With PBEsol+U, we obtain for VO(001) in P4/nmm, No. 129 (slab thickness = 17.9 Å) (remark: doubtful: it includes the strain energy of another functional's geometry) a surface energy γ of 1.35 J/m2.
With HSEsol+SOC, we obtain for InAgAu$_{2}$(100) in I$\bar{4}$m2, No. 119 (slab thickness = 6.1 Å) (remark: doubtful: it includes the strain energy of another functional's geometry) a surface energy γ of 1.14 J/m2.
Calculations on Al$_{2}$GeO$_{5}$(001) in Cmcm, No. 63 (slab thickness = 9.4 Å) with SCAN (remark: doubtful: it includes the strain energy of another functional's geometry) yield a surface energy γ of 1.57 J/m2.
Calculations on In$_{3}$Pt$_{2}$Sr(110) in Cmcm, No. 63 (slab thickness = 20.2 Å) with PBEsol yield a surface energy γ of 0.88 J/m2.
With r²SCAN+SOC, we obtain for Zn$_{4}$CuAu$_{2}$(0001) in R$\bar{3}$m, No. 166 (slab thickness = 13.6 Å) a surface energy γ of 0.92 J/m2.
Calculations on AgAu$_{3}$(0001) in P6$_{3}$/mmc, No. 194 (slab thickness = 4.8 Å) with r²SCAN+rVV10 (remark: doubtful: it includes the strain energy of another functional's geometry) yield a surface energy γ of 1.06 J/m2.
With HSE06, we obtain for Ni$_{6}$MgGe$_{6}$(10$\bar{1}$1) in P6/mmm, No. 191 (slab thickness = 11.4 Å) (remark: doubtful: it includes the strain energy of another functional's geometry) a surface energy γ of 1.13 J/m2.
With r2SCAN, we obtain for the (100) surface of BaPd2P4 in I4/mmm (3.4 Å film) a surface energy γ of 0.81 J/m2.
Calculations on the (10-10) surface of ScPd2Sn in P63/mmc (3.9 Å film) with PBEsol yield a surface energy γ of 1.75 J/m2.
Calculations on the (100) surface of Nb8Mn in I4/mmm (9.7 Å film) with r²SCAN+rVV10 yield a surface energy γ of 2.73 J/m2.
With HISS, we obtain for half-Heusler RuZrSb(110) (slab thickness = 11.1 Å) (remark: doubtful: it includes the strain energy of another functional's geometry) a surface energy γ of 1.43 J/m2.
With r2SCAN, we obtain for Ni$_{2}$CoVSi$_{5}$(010) in Imm2, No. 44 (slab thickness = 3.8 Å) a surface energy γ of 1.80 J/m2.
With MACE-MPA-0 (machine-learned potential), we obtain for NiIr$_{2}$(001) in Immm, No. 71 (slab thickness = 11.7 Å) a surface energy γ of 3.35 J/m2.
With PET-OMat-S (machine-learned potential), we obtain for ZnCd$_{4}$S$_{4}$Se(010) in Imm2, No. 44 (slab thickness = 6.1 Å) a surface energy γ of 0.36 J/m2.
Calculations on AgYCaS$_{3}$(100) in P2$_{1}$/m, No. 11 (slab thickness = 14.6 Å) with PBEsol yield a surface energy γ of 0.90 J/m2.
Calculations on monoclinic GeO$_{2}$(001) (slab thickness = 9.6 Å) with r²SCAN+rVV10 (remark: doubtful: it includes the strain energy of another functional's geometry) yield a surface energy γ of 1.79 J/m2.